compound & symmetry & system & theory & remark & isotropic ³¹P hyperfine coupling constant [MHz] & b(³¹P) (A∥ = a + 2b) [MHz] \\
\hline
zinc-blende GaP & F-43m & Cd on Ga's site next to Cd on Ga's site, charge -1, spin 1/2, about C2v symmetry, nucleus: P with 4 Ga at 2.36 to 2.37 Å, 7.72 Å from the atom with the most spin, mean of 2 alike & HSE & the isotropic part lacks core polarization & 14.3 & 11.1 \\